PBEsol+D3(BJ) gives Zn4TeSe3 (P-43m) a lowest ω_opt(Γ) (< 0 if imaginary) of 59.01 cm-1. PBEsol gives Sn2CuAg5 (Pm) (-1% [100] uniaxial strain) a lattice parameter a of 4.996 angstrom, a b of 4.716 angstrom, a lattice parameter c of 5.924 angstrom, a ρ of 9.997 g cm⁻³, a ⟨d_NN⟩ of 2.837 angstrom and a smallest first-neighbour distance of tin of 2.805 angstrom. RPBE predicts that SnMgN2 (P3m1) (under an applied pressure of 16 GPa) has a lowest ω_opt(Γ) (< 0 if imaginary) of 108.9 cm-1. GW (G0W0 from PBE) predicts that Cd2CaAs2 (P-3m1) has a calculated band gap E_g of 0.71 eV.